According to PBEsol, the (111) rhodium surface (4.4 Å film) has a density of states within about 0.2 eV of the Fermi level of 1.841 states/eV per atom.
According to PBEsol, monoclinic Sb2AsS2 (C2/m, #12) (remark: doubtful) has a density of states within about 0.2 eV of the Fermi level of 0.021 states/eV per atom.
According to PBEsol, TiB (Pnma) has a density of states within about 0.2 eV of the Fermi level of 0.496 states/eV per atom.
At the PBE level, a (001) surface slab of AuCuFe2Bi2 (about 8 Å thick, with P for the outermost Bi) shows a density of states within about 0.2 eV of the Fermi level of 1.143 states/eV per atom, a spin polarisation near the Fermi level of -76.91 % and a largest spin moment on one atom of 3.102 μB.
According to LDA, the (001) surface of bcc Fe (Im-3m) (4.3 Å film) has a density of states within about 0.2 eV of the Fermi level of 1.172 states/eV per atom, a spin polarisation near the Fermi level of -72.17 % and a largest spin moment on one atom of 3.082 μB.
At the PBE level, the (010) orthorhombic TiTaW2 surface (Cmm2, #35) (4.6 Å film) shows a density of states within about 0.2 eV of the Fermi level of 1.337 states/eV per atom.
According to PBEsol, the (010) monoclinic HfTi2N3 surface (C2/c, #15) (9.2 Å film) has a density of states within about 0.2 eV of the Fermi level of 0.410 states/eV per atom.
At the PBEsol level, costibite cobalt antimony sulfide shows a density of states within about 0.2 eV of the Fermi level of 0.191 states/eV per atom.
At the PW91 level, the (001) C49-titanium disilicide surface (3.6 Å film) shows a density of states within about 0.2 eV of the Fermi level of 0.712 states/eV per atom.
At the PBEsol level, the (11-20) trigonal PdTeSe surface (P3m1, #156) (5.9 Å film) shows a density of states within about 0.2 eV of the Fermi level of 0.310 states/eV per atom.
According to PBEsol, the (11-20) PtCoO2 delafossite surface (4.2 Å film) has a density of states within about 0.2 eV of the Fermi level of 0.889 states/eV per atom.
According to PW91, the (11-20) surface of BaSi2 (P6/mmm) (10.3 Å film) has a density of states within about 0.2 eV of the Fermi level of 0.316 states/eV per atom.
At the LDA level, the (110) surface of Ti2AgIn (P4mm) (9.3 Å film) shows a density of states within about 0.2 eV of the Fermi level of 1.222 states/eV per atom.
At the LDA level, Ni3Sn (P63/mmc) (remark: doubtful) shows a density of states within about 0.2 eV of the Fermi level of 0.532 states/eV per atom.
According to PBEsol, hcp copper (P63/mmc, #194) has a density of states within about 0.2 eV of the Fermi level of 0.310 states/eV per atom and a mean Fermi velocity of 10.50 10⁵ m/s.
At the PBE level, CuAl2-type Ta2Ni (I4/mcm) shows a density of states within about 0.2 eV of the Fermi level of 1.000 states/eV per atom.
At the PBEsol level, the (11-20) delta1-molybdenum mononitride surface (4.3 Å film) shows a density of states within about 0.2 eV of the Fermi level of 0.746 states/eV per atom.
At the PBEsol level, orthorhombic NbW (Cmmm, #65) shows a density of states within about 0.2 eV of the Fermi level of 0.581 states/eV per atom and a mean Fermi velocity of 7.991 10⁵ m/s.
At the AM05 level, the (110) cubic lanthanum hexaboride surface (Pm-3m, #221) (8.8 Å film) shows a density of states within about 0.2 eV of the Fermi level of 0.302 states/eV per atom.
According to AM05, MoNiSi (F-43m) has a density of states within about 0.2 eV of the Fermi level of 1.238 states/eV per atom, a mean Fermi velocity of 1.957 10⁵ m/s, a spin polarisation near the Fermi level of 16.16 % and a largest spin moment on one atom of 0.820 μB.
According to r2SCAN, the (110) surface of Li (Im-3m) (9.7 Å film) has a density of states within about 0.2 eV of the Fermi level of 0.470 states/eV per atom.
At the vdW-DF-C09 level, the (010) orthorhombic WTiO4 surface (Cmmm, #65) (3.5 Å film) shows a density of states within about 0.2 eV of the Fermi level of 0.743 states/eV per atom.
At the PBEsol level, the (100) tetragonal CaLi2 surface (I4/mmm, #139) (9.5 Å film) shows a density of states within about 0.2 eV of the Fermi level of 0.828 states/eV per atom.
According to PBEsol, a sheet of ZrSnS2Se2 (P2/m) (1 layer) (remark: doubtful) has a density of states within about 0.2 eV of the Fermi level of 0.162 states/eV per atom.
According to PBE, the (100) tetragonal indium bismuthide surface (P4/nmm, #129) (12.4 Å film) (remark: doubtful) has a density of states within about 0.2 eV of the Fermi level of 0.568 states/eV per atom.
According to PBEsol, the (100) orthorhombic CaGa surface (Cmcm, #63) (5.9 Å film) has a density of states within about 0.2 eV of the Fermi level of 0.425 states/eV per atom.
According to PBE, the (100) orthorhombic MgNi2P surface (Pnma, #62) (9.6 Å film) has a density of states within about 0.2 eV of the Fermi level of 0.409 states/eV per atom.
At the PBE level, a (0001) surface slab of FeRu3 (about 8 Å thick) (remark: doubtful) shows a density of states within about 0.2 eV of the Fermi level of 1.325 states/eV per atom.
According to PBEsol, a (110) film of FePt (about 11 Å thick ({100} on the underlying cubic axes)) has a density of states within about 0.2 eV of the Fermi level of 0.889 states/eV per atom and a largest spin moment on one atom of 3.055 μB.
At the PBEsol level, the (001) FeB-type YNi surface (Pnma, #62) (11.0 Å film) shows a density of states within about 0.2 eV of the Fermi level of 0.668 states/eV per atom.
According to PBEsol, the (11-20) surface of ZrNbC2 (R-3m) (4.8 Å film) has a density of states within about 0.2 eV of the Fermi level of 0.541 states/eV per atom.
According to PBE, hexagonal AgAl (P-6m2, #187) has a density of states within about 0.2 eV of the Fermi level of 0.258 states/eV per atom and a mean Fermi velocity of 9.893 10⁵ m/s.